compound & space group & theory & heat of formation [eV per atom] \\
\hline
TiIn$_{3}$O$_{6}$ & R3, no. 146 & SevenNet-l3i5 (machine-learned potential) & -1.86 \\
SrSnHf$_{2}$O$_{6}$ & P4/mmm, no. 123 & PBEsol & -3.00 \\